Simulation summary

1T-hafnium disulfide, +3% biaxial strain parallel to (0001), zero out-of-plane strain; PBE+D3(BJ); energy relative to the unstrained structure 19.29 meV/atom; average in-plane stress (tensile positive) 4.630 GPa
CoZnTe2 in P3m1, +1.5% biaxial strain in the (11-20) plane; MACE-MPA-0 (machine-learned potential); energy relative to the unstrained structure 2.579 meV/atom; average in-plane stress (tensile positive) 1.047 GPa
C1 In2 S1 in No. 156, +1% biaxial strain parallel to (0001); MACE-MPA-0 (machine-learned potential); energy relative to the unstrained structure 1.440 meV/atom; average in-plane stress (tensile positive) 1.076 GPa
Mo2 S6 W1, nanosheet, biaxially strained in plane by +1.2%; Stillinger-Weber (force field); energy relative to the unstrained structure 3.476 meV/atom; mean normal membrane stress (tension positive) 1.597 N/m
CuAu-ordered Ga2PAs in P-4m2, -3% biaxial strain in the (001) plane; DFT (PBE); energy relative to the unstrained structure 16.12 meV/atom; average in-plane stress (tensile positive) -3.949 GPa
4H-silicon carbide, +0.75% biaxial strain parallel to (0001); DFT-LDA; energy relative to the unstrained structure 2.132 meV/atom; average in-plane stress (tensile positive) 4.472 GPa
fluorite-type cobalt disilicide, uniaxial strain ∥ [111]: +2%; GFN1-xTB (tight binding); energy relative to the unstrained structure 2.353 meV/atom; axial stress under uniaxial loading (tensile positive) 2.638 GPa
Ge3 N8 Si1 Sn2 in No. 12, uniaxial strain ∥ [100]: -0.8%; MACE-MPA-0 (machine-learned potential); energy relative to the unstrained structure 0.672 meV/atom; axial stress under uniaxial loading (tensile positive) -2.454 GPa
Ga2 Hf1 Mo2 Sc1 in No. 38, uniaxial strain ∥ [010]: +3%; DFT (PBEsol); energy relative to the unstrained structure 7.248 meV/atom; axial stress under uniaxial loading (tensile positive) 4.636 GPa
rutile lead dioxide, uniaxial ε_[001] = -3%, ε⊥ = 0; SevenNet-l3i5 (machine-learned potential); energy relative to the unstrained structure 10.27 meV/atom; axial stress under uniaxial loading (tensile positive) -7.748 GPa
Ag5CuSn6 in P-3m1, -0.5% biaxial strain in the (0001) plane; PBE+D3(BJ) (remark: doubtful); energy relative to the unstrained structure 0.526 meV/atom
tetragonal lead titanate in No. 99, +1% biaxial strain parallel to (001); DFT-LDA; energy relative to the unstrained structure 1.726 meV/atom; average in-plane stress (tensile positive) 2.377 GPa
Pb2ZrTiO6 (PZT 50/50) in No. 25, under +4.5% shear between [001] and [100]; DFT (PBE); energy relative to the unstrained structure 1.469 meV/atom; σ_shear 1.160 GPa
AuIn4 in C2/m, +2% biaxial strain in the (100) plane; PET-OMAD-S (machine-learned potential); energy relative to the unstrained structure 2.294 meV/atom; average in-plane stress (tensile positive) 0.748 GPa
F1 H6 Na1 O6 Te1 in No. 146, uniaxial strain ∥ [0001]: -1.6%; DFT (PBE); energy relative to the unstrained structure 0.493 meV/atom; axial stress under uniaxial loading (tensile positive) -0.858 GPa
In7 N8 Sc1 in No. 12, uniaxial strain ∥ [001]: -1%; GFN1-xTB (tight binding); energy relative to the unstrained structure 0.781 meV/atom; axial stress under uniaxial loading (tensile positive) -2.345 GPa